DFT results

otherwise bare amorphous InGaZnO4 slab carrying 7.7 adsorbed HF per nm², reaction HF(g) → HF(surface, split or whole), 1.16 nm^2 surface supercell | HSE06//r2SCAN+rVV10 (remark: not checked against measurements; a rebuilt layer, which a real surface needn't reach; one patch of a glass that a learned potential made) | avg. reaction energy, zero to current coverage -1.37 eV | mean differential reaction energy over the coverage step from 6.0 per nm² to this coverage -1.02 eV
initially bare Al(110), after adsorbing 17.8 H per nm², reaction 1/2 H2(g) → H(surface), 0.90 nm² cell | RPBE//r2SCAN+rVV10 (remark: r2SCAN+rVV10 missed its lab check; a rebuilt layer, which a real surface needn't reach) | avg. reaction energy, zero to current coverage 0.14 eV | mean differential reaction energy over the coverage step from 13.3 per nm² to this coverage 0.19 eV
initially bare AlN(10-10) with 1.1 N per nm² removed and 3 Br put in place of each, reaction N(surface) + 3 HBr(g) → 3 Br(surface) + NH3(g), 0.93 nm^2 surface supercell | RPBE//r2SCAN+rVV10 (remark: not checked against measurements) | avg. reaction energy, zero to current coverage -3.92 eV
hydroxylated monoclinic HfO2(-111), with 2.3 terminal OH and 2.3 bridging OH per nm², after replacing 0.8 OH per nm² by F, reaction OH(surface) + 1/2 F2(g) → F(surface) + 1/2 O2(g) + 1/2 H2(g), 1.31 nm² cell | rev-vdW-DF2//r2SCAN+rVV10 (remark: not checked against measurements) | avg. reaction energy, zero to current coverage -0.81 eV
hydroxylated α-Al2O3(0001), with 15.3 bridging OH per nm², after adsorbing 4.4 HCl per nm², reaction HCl(g) → HCl(surface, split or whole), 1.37 nm² cell | RPBE//r2SCAN+rVV10 (remark: not checked against measurements) | avg. reaction energy, zero to current coverage -0.26 eV | mean differential reaction energy over the coverage step from 2.9 per nm² to this coverage -0.15 eV
initially clean Cu(110) after adsorption of 1.4 O atoms per nm², reaction 1/2 O2(g) → O(surface), 0.72 nm^2 surface supercell | RPBE//r2SCAN+rVV10 (remark: r2SCAN+rVV10 missed its lab check) | avg. reaction energy, zero to current coverage -1.16 eV
Si(100)-(2×1) with mixed OH/H termination (one OH and one H on every dimer, all OH on a common side of the row) in which 3.4 OH/nm² have been swapped for F, reaction OH(surface) + 1/2 F2(g) → F(surface) + 1/2 O2(g) + 1/2 H2(g), 1.18 nm^2 surface supercell | r2SCAN+rVV10 (remark: this method missed its lab check on metals) | avg. reaction energy, zero to current coverage -0.69 eV
hydroxylated rutile SnO2(110), with 4.7 terminal OH and 4.7 bridging OH per nm², after replacing 7.0 OH per nm² by Cl, reaction OH(surface) + 1/2 Cl2(g) → Cl(surface) + 1/2 O2(g) + 1/2 H2(g), 1.29 nm^2 surface supercell | RPBE//r2SCAN+rVV10 (remark: not checked against measurements; sensitive to the slab's thickness) | avg. reaction energy, zero to current coverage 1.42 eV
F-terminated α-cristobalite SiO2(101) surface (4.9 F/nm²) after replacement of 3.7 O atoms per nm² with 2 F each, reaction O(surface) + F2(g) → 2 F(surface) + 1/2 O2(g), 1.63 nm^2 surface supercell | HSE06//r2SCAN+rVV10 (remark: not checked against measurements) | avg. reaction energy, zero to current coverage -3.87 eV
initially bare TiN(100), after adsorbing 2.8 Br per nm², reaction 1/2 Br2(g) → Br(surface), 0.71 nm² cell | rev-vdW-DF2//r2SCAN+rVV10 (remark: not checked against measurements) | avg. reaction energy, zero to current coverage -2.08 eV | mean differential reaction energy over the coverage step from 1.4 per nm² to this coverage -1.97 eV
MoS2 nanosheet one layer thick, carrying 2.9 O adatoms per square nanometre, reaction 1/2 O2(g) → O(surface), 1.40 nm^2 surface supercell | rev-vdW-DF2//r2SCAN+rVV10 (remark: not checked against measurements; this coverage is unstable against its neighbours, or a lower structure was missed) | avg. reaction energy, zero to current coverage -0.52 eV | mean differential reaction energy over the coverage step from 0.7 per nm² to this coverage -0.51 eV
Si0.5Ge0.5(100)-(2×1) with one H on each dimer atom, after exchanging 1.6 H per nm² for Cl, reaction H(surface) + 1/2 Cl2(g) → Cl(surface) + 1/2 H2(g), 1.23 nm^2 surface supercell | HSE06//r2SCAN+rVV10 (remark: r2SCAN+rVV10 missed its lab check on metals; one random arrangement of the alloy) | avg. reaction energy, zero to current coverage -1.65 eV
diamond(100) slab with F surface coverage of 23.7 atoms per square nanometre, built from the bare (2×1) surface with symmetric dimers, reaction 1/2 F2(g) → F(surface), 1.01 nm^2 surface supercell | RPBE//r2SCAN+rVV10 (remark: r2SCAN+rVV10 missed its lab check on metals; a rebuilt layer, which a real surface needn't reach; r2SCAN+rVV10's magnetism here may be an artefact) | avg. reaction energy, zero to current coverage -2.69 eV | mean differential reaction energy over the coverage step from 19.8 per nm² to this coverage -3.15 eV
initially clean Mo(100) after adsorption of 2.5 N atoms per nm², reaction N(g) → N(surface), 0.79 nm^2 surface supercell | RPBE//r2SCAN+rVV10 (remark: r2SCAN+rVV10 missed its lab check; r2SCAN+rVV10's magnetism here may be an artefact) | avg. reaction energy, zero to current coverage -7.10 eV
initially clean monoclinic ZrO2(-111) with 10.5 HBr per nm² adsorbed, reaction HBr(g) → HBr(surface, split or whole), 1.33 nm^2 surface supercell | (RPA+rSE)@PBEsol//r2SCAN+rVV10 (remark: not checked against measurements; a rebuilt layer, which a real surface needn't reach; rSE may overbind here) | avg. reaction energy, zero to current coverage -0.87 eV
amorphous Si3N4 with NH2 and NH (rearranged, 1.7 HCl adsorbed per nm²), reaction HCl(g) → HCl(surface, split or whole), 1.16 nm^2 surface supercell | RPBE//r2SCAN+rVV10 (remark: not checked against measurements; a rebuilt layer, which a real surface needn't reach; its edge-sharing tetrahedra may be unusually reactive; one patch of a glass that a learned potential made) | avg. reaction energy, zero to current coverage -1.27 eV | mean differential reaction energy over the coverage step from 0.9 per nm² to this coverage -0.86 eV